Simulation summary

detailed balance with unit sticking on optB88-vdW//rev-vdW-DF2 run on Al(hfac)(CH3)2 adsorbed on Rh(111), hfac: hexafluoroacetylacetonate (remark: the same calculation in rev-vdW-DF2 missed its lab check on binding energies; a bond is so stretched that an adsorbate may be little more than its pieces; some starts fell apart, so it may be short-lived) finished: lg(k_des/s⁻¹) at T = 200 °C = -6.8, lg(k_des/s⁻¹) at T = 300 °C = -2.0, lg(k_des/s⁻¹) at T = 400 °C = 1.3
r2SCAN-D4//PBE0-D3(BJ) run on the gas-phase reaction YCl3(NMe3) → YCl3 + NMe3 (remark: not checked against measurements) finished: BDE_298 = 161.9 kJ mol⁻¹
r²SCAN run on amorphous InGaZnO4 quenched at 270 K/ps, Ga atom (bonded to 4 O; 3.93 Å from the defect) at an O vacancy (charge 0; the missing O was bonded to 2 In and 1 Zn; nearest metals Zn at 1.7 Å, In at 1.9 Å, In at 2.4 Å, Zn at 2.9 Å and Zn at 3.1 Å) (remark: such values missed their lab check; a learned potential made the glass) finished: ⁷¹Ga C_Q = 13.9 MHz, EFG asymmetry parameter η = 0.14
ωB97M-V//ωB97X-D3(BJ) run on the gas-phase dissociation SiEt3Cl⁺ → SiEt2Cl⁺ + C2H5 (remark: not checked against measurements) finished: 0 K dissociation energy = 1.19 eV
PBEsol ΔSCF on r2SCAN geometries run on o-phase Hf0.5Zr0.5O2 MIM stack (TiN(111) electrodes, O excess of 5.6 atoms nm⁻²), Hf atom (bonded to 7 O at 2.05 to 2.82 Å; 3.0 Å into the orthorhombic Hf0.5Zr0.5O2 from the electrode's outer plane that the polarization points towards) in a stack (remark: atoms' shifts narrowly missed their lab check; one small model of the interface; the oxide has a head-to-head domain wall; a final state screened by an electron from the metal, up to 1 eV under the poorly screened one; the oxide's binding energies are probably too high) finished: Hf 4f binding energy relative to gas-phase HfF4 (solid referenced to the Fermi level, gas to the vacuum level) = -8.36 eV
r2SCAN + T-matrix and Boltzmann transport run on alpha-Al2O3, substitutional Y impurity at the Al site, neutral, averaged over directions (remark: this method missed its lab check) finished: lattice thermal conductivity (LTC) with 1 × 10^17 defects/cm^3 at T = 300 K = 39.5 W/mK, κ_lat(300 K) at a defect concentration of 1×10¹⁸ cm⁻³ = 39.2 W/mK, lattice heat conductivity for 1 × 10¹⁹ defects per cubic centimeter at 300 K = 37.1 W/mK, lattice thermal conductivity at 300 K for a defect concentration of 1 × 10²⁰ cm⁻³ = 28.1 W/mK, phononic thermal conductivity at 300 K with 1 × 10²¹ defects per cubic centimetre = 13.6 W/mK
transition-state theory on r2SCAN+rVV10 run on amorphous SiO2 film surface with an areal OH density of 4.1/nm², WCl5 adsorbed on a full inhibitor layer of acetic acid (bound by AcOH + OH* → C2H3O2* + H2O; 3.4 per nm²), 1.45 nm² cell, gas at 10 Pa (remark: not checked against measurements; one patch of a glass that a learned potential made; the slab has a lower form; with estimated vibrations) finished: log10 of the equilibrium fractional coverage by the intact molecule at 400 °C, ignoring reactions = -4.0
HSE06 on r2SCAN+rVV10 geometries run on wurtzite-type AlN with boron substituted on 8.33% of the cation sites, (0001) film at -1% biaxial strain, one quasi-random Al44B4N48 cell, uniform polarization reversal through the layered hexagonal structure finished: calculated band gap Eg (at the transition state) = 5.03 eV